With PBEsol, we obtain for Ta_6 cluster on 1L-WSe2 (most stable cluster geometry obtained, surface reaction not included) (remark: the same calculation in r2SCAN+rVV10 missed its lab check) an E/atom above the bulk metal of 2.80 eV, a binding energy per atom relative to free atoms (positive = bound) of 6.13 eV and a splitting energy into 3-atom + 3-atom adsorbed clusters of 6.53 eV.

Calculations on a Cl atom (bonded to S; one of 2 alike) of intact adsorbed SOCl2 on adsorbate-free Rh(111) (areal coverage of 1.01 per square nanometer) with PBEsol ΔSCF on r²SCAN+rVV10 geometries (remark: at best metastable, as a reacted form is lower) yield a Cl 2p3/2 core-level binding energy relative to EF (calibrated against one experimental peak) of 197.61 eV.

With non-spin-polarized r²SCAN+rVV10//rev-vdW-DF2 in VASP, we obtain for the surface reaction Mo(cyclo[C(CH2)CHCHCHCHCH])_ads → Mo_ads + cyclo[C(CH2)CHCHCHCHCH]_ads on Mo(110) (remark: the same calculation in rev-vdW-DF2 missed its lab check; these minima needn't be the lowest) an Ea,fwd (from the adjacent pre-TS minimum) of 0.149 eV and a barrier of the reverse reaction from the nearest minimum on the product side of the transition state of 0.545 eV.

Calculations on Al(CH3)2Cl adsorbed on Al-terminated γ-TiAl(110) with r²SCAN+rVV10//rev-vdW-DF2 (remark: the same calculation in rev-vdW-DF2 missed its lab check; the slab's lower magnetic state isn't used) yield a chemisorption or physisorption energy (negative if bound) of -1.48 eV and a formation energy relative to Al(s), CH4(g), HCl(g) and H2(g) of -1.26 eV.

Calculations on dissociative attachment (e + RhH → Rh⁻ + H, gas phase) with PBE0-D3(BJ)//ωB97X-D3(BJ) (remark: not checked against measurements; an atom's spin-orbit lowering may be too small) yield a thermochemical onset at 0 K of 1.89 eV.

Calculations on an In-for-Ti substitution (In_{Ti}) in cubic strontium titanate in No. 221 with r2SCAN yield a shortest In–O bond length, q = -1 of 2.08 angstrom and a displacement of In from the lattice site in charge state -1 of 0.00 angstrom.

Calculations on the reaction O-H* + AlMe2(OiPr) → O-AlMe2* + iPrOH (AlMe2(OiPr) = isopropoxodimethylaluminium) on amorphous Al2O3 surface bearing 7.2 OH groups per nm² (lateral cell area 1.11 nm², under 10 Pa of gas) with transition-state theory on rev-vdW-DF2//r²SCAN+rVV10 (remark: this method missed its lab check on sticking probabilities; an unconfirmed saddle; includes a surface proton's move; one patch of a glass that a learned potential made; the slab has a lower form; with estimated vibrations) yield a log10 of the site-normalized net reaction rate in s⁻¹ at 150 °C, with competing channels neglected of 4.4, a log10 of the site-normalized net reaction rate in s⁻¹ at 250 °C, with competing channels neglected of 4.3, a log10 of the site-normalized net reaction rate in s⁻¹ at 350 °C, with competing channels neglected of 4.3 and a log10 of the site-normalized net reaction rate in s⁻¹ at 450 °C, with competing channels neglected of 4.3.

With LC-ωPBE-D3(BJ)/SMD//B3LYP-D4, we obtain for the reaction in water in which HO2⁻ oxidizes the Ge–Si bond of Ge(OSiH3)3-SiH3 (a molecular model of SiGe underneath its native oxide) (stepwise oxidative pathway, 1 M etchant, 3 added explicit waters) (remark: this method missed its lab check; the change with temperature is unreliable; another path, with a much lower barrier, may be taken instead; ωB97M-V's barriers for Ge and SiGe are far above those from measured etch rates) a base-10 logarithm of the per-bond Eyring rate in s⁻¹ at 80 °C and an etchant concentration of 1 mol L⁻¹ of 3.1.